We ran r²SCAN molecular dynamics on the recoil ejection of SiH2 from the surface of initially bare Si(100), with buckled dimers (p(2×2)), then modified (added H: 10.2 per nm²) (kick along the outward normal to the group SiH2 as a whole, which has 2 Si-Si bonds to the surface and whose Si lies 1.27 Å below the highest atom, 1.18 nm² cell at 0 K, one trajectory after a recoil of 6.548 eV) and found that its kinetic energy of the SiH2 along the normal (at 8.41 fs) is 5.61 eV, its kinetic energy of the SiH2 along the normal (at 18.07 fs) is 3.78 eV, its kinetic energy of the SiH2 along the normal (at 29.02 fs) is 2.14 eV, its kinetic energy of the SiH2 along the normal (at 45.3 fs) is 0.84 eV, its kinetic energy of the SiH2 along the normal (at 73.9 fs) is 0.26 eV and its kinetic energy of the SiH2 along the normal (at 124.5 fs) is 0.10 eV.